First-principles data

Formula, Symmetry, System, Theory, Result, lab value
8H-zinc monosulfide, "P6_3mc, no. 186", +1.5% [0001] uniaxial strain, PBE, lattice parameter along the a axis 3.835 angstrom; lattice constant c 25.54 angstrom; ρ 3.979 g cm⁻³; average distance from each atom to its closest neighbor 2.360 angstrom; distance from sulfur to the closest atom in its first coordination shell 2.360 angstrom; longest S–neighbour distance in the first coordination sphere 2.378 angstrom, "unstrained ZnS (8H, P63mc): a = 3.82, c = 24.96 Å; unstrained ZnS (wurtzite, P63mc): density 4.09 g/cm³ (natural mineral)"
Sn4SiGe3, P3m1, -1.5% biaxial strain in the (0001) plane, PBEsol, lattice parameter along the a axis 4.221 angstrom; lattice constant c 14.28 angstrom; ρ 5.430 g cm⁻³; average distance from each atom to its closest neighbor 2.556 angstrom; distance from germanium to the closest atom in its first coordination shell 2.460 angstrom; longest Ge–neighbour distance in the first coordination sphere 2.648 angstrom, -
Co3Ga9Sm2, "Cmcm, no. 63", -, PBE, lattice parameter along the a axis 12.82 angstrom; unit-cell edge length b 7.447 angstrom; lattice constant c 9.529 angstrom, -
ZnO (zinc monoxide), "F-43m, no. 216", -, LDA, lattice parameter along the a axis 4.504 angstrom; ρ 5.916 g cm⁻³; average distance from each atom to its closest neighbor 1.950 angstrom, "a = 4.463 Å (zinc blende); ZnO (zincite, P63mc): density 5.68 g/cm³ (specific gravity)"
chalcopyrite copper indium disulfide, -, +1.5% [110] uniaxial strain, PBEsol, lattice parameter along the a axis 5.530 angstrom; lattice constant c 10.94 angstrom; ρ 4.814 g cm⁻³; average distance from each atom to its closest neighbor 2.340 angstrom; distance from indium to the closest atom in its first coordination shell 2.486 angstrom; longest In–neighbour distance in the first coordination sphere 2.490 angstrom, "unstrained CuInS2 (chalcopyrite, I-42d): a = 5.52 Å (300 K); unstrained CuInS2 (roquesite, I-42d): density 4.74 g/cm³ (X-ray density)"
AlGa3N4, "Pm, no. 6", pressure: 20 GPa, PBEsol, lattice parameter along the a axis 4.994 angstrom; unit-cell edge length b 3.075 angstrom; lattice constant c 5.321 angstrom; ρ 5.938 g cm⁻³; average distance from each atom to its closest neighbor 1.864 angstrom; distance from aluminum to the closest atom in its first coordination shell 1.841 angstrom, -
Pt2SSe3, P21/m, -1.5% uniaxial strain along [001], PBE+D3(BJ), lattice parameter along the a axis 4.858 angstrom; unit-cell edge length b 7.470 angstrom; lattice constant c 6.350 angstrom; ρ 9.501 g cm⁻³; average distance from each atom to its closest neighbor 2.456 angstrom; distance from platinum to the closest atom in its first coordination shell 2.399 angstrom, -
Ga3InN4, "R-3m, no. 166", pressure: 20 GPa, PBEsol, lattice parameter along the a axis 2.982 angstrom; lattice constant c 29.38 angstrom; ρ 8.368 g cm⁻³; average distance from each atom to its closest neighbor 2.092 angstrom; mean Ga-site bond distance (CN = 6) 2.078 angstrom, -